{"formula": "rubidium germanium bromide", "sg": "P2_13, cubic", "xc": "r2SCAN+rVV10", "net magnetic moment [μB per atom]": 0.00}